Calculated properties

NbMnGe [P-62m]
functional: r2SCAN
per-axis rms displacement of Nb atoms from equilibrium at 298 K: 0.064 Å
per-axis rms displacement of Mn atoms from equilibrium at 298 K: 0.072 Å
per-axis rms displacement of Ge atoms from equilibrium at 298 K: 0.067 Å

CuCo4GaS8 [F-43m]
functional: r2SCAN
per-axis rms displacement of Cu atoms from equilibrium at 0 K: 0.046 Å
per-axis rms displacement of Co atoms from equilibrium at 0 K: 0.036 Å
per-axis rms displacement of Ga atoms from equilibrium at 0 K: 0.039 Å
per-axis rms displacement of S atoms from equilibrium at 0 K: 0.044 Å

barium zinc oxysulfide (BaZnOS) [Cmcm], negative charge carriers (e⁻)
functional: r2SCAN + SOC
thermopower S with 1e+18 carriers/cm³ at 600 K: -501 uV/K
thermopower S with 1e+19 carriers/cm³ at 600 K: -305 uV/K
thermopower S with 1e+20 carriers/cm³ at 600 K: -133 uV/K

Lu5Y3O12 [I2_12_12_1], at a temperature of 600 K
functional: r2SCAN
lattice thermal conductivity along the a axis: 5.4 W/(m·K)
phonon thermal conductivity along b: 5.2 W/(m·K)
phonon thermal conductivity parallel to c: 5.2 W/(m·K)